{"compound": "Co1 Fe1 Ni1 Pt1", "space_group": "Pmmm, #47", "method": "optB88-vdW", "remark": "doubtful", "⟨v_F⟩ [10⁵ m/s]": 3.491}